[HSE06 hybrid DFT] tetragonal zinc gallium sulfide (I-42d, tetragonal): calculated band-gap energy = 2.90 eV
[HSE06 hybrid DFT] Fe6WO12 (R-3): calculated min. direct gap = 3.28 eV, D_calc = 6.07 g/cm³, energy above the convex hull of competing phases = 71 meV/atom
[r2SCAN meta-GGA] cubic Co-Ni compound Co3Ni (Fm-3m, cubic): incompressibility = 208 GPa
[r2SCAN meta-GGA] monoclinic Fe-Co-Al compound Fe7Co3Al10 (P2/m, monoclinic): formation energy = -0.30 eV/atom
[r2SCAN meta-GGA] hexagonal K4S2CO3 (P-6m2, hexagonal): formation energy = -1.56 eV/atom
[r2SCAN meta-GGA] orthorhombic Y-Mn-Ni compound Y2MnNi2 (Cmce, orthorhombic): formation energy = -0.29 eV/atom
[r²SCAN+U+rVV10] AgMnSbO4F2 (P-1): maximum atomic magnetic moment μ_max = 2.54 μ_B, magnetisation μ0M = 0.00 T, energy advantage of parallel spin alignment over the best alternative arrangement = -8 meV per magnetic atom
[DFT (PBEsol)] hexagonal Hf-Nb-Mn compound HfNbMn4 (P63mc, hexagonal): incompressibility = 216 GPa